| Compound | Space group | Method | Formation energy [eV per atom] |
|---|---|---|---|
| Ag1 Pd1 Sn1 | #38 | PBEsol | -0.2 |